1. GaAlBAs2P (P21): DFT (PBEsol) (remark: doubtful: it relaxed to a cell whose proportions differ from the given one's by over 8%) computed band gap 0.47 eV
2. Rb2SrCaAsP (Pm), +3% uniaxial deformation along [100], cell otherwise fixed: hybrid DFT (HSE06) computed band gap 1.75 eV
3. Co2Pd2Ni3 (Cm), [010]–[100] shear strain: +4.5%: DFT (r2SCAN) computed band gap 0.00 eV
4. Ca3HfTiO7 (I4mm), at 16 GPa: GW (G0W0 from r²SCAN) computed band gap 3.92 eV
5. Mg2HfTiN4 (P-1), P2/m ordered phase: r²SCAN+rVV10 (remark: doubtful: the cells may differ in a second way, such as a distortion that only some of them made, so their differences needn't come from the stated change) computed band gap 0.93 eV
6. Cd4Se3Te (Cm): HSE06@PBE computed band gap 1.10 eV
7. Cr3Mo3Si2 (R-3), uniaxial [1-100] strain of -1%: DFT (r2SCAN) computed band gap 0.00 eV
8. CoIrGe2 (P21): mBEEF computed band gap 0.00 eV
9. BeS (P42/mnm): DFT-LDA computed band gap 4.52 eV; vs measured: BeS (F-43m): band gap = 5.5 eV
10. Sn2H2Cl4 (P21/c), at 0.5 GPa: rev-vdW-DF2 computed band gap 3.15 eV
11. Al2SeSCl2 (Pm), -2.4% uniaxial strain along [010]: DFT-LDA computed band gap 3.32 eV
12. TiRuNi3Al3 (Amm2): OFR2 computed band gap 0.00 eV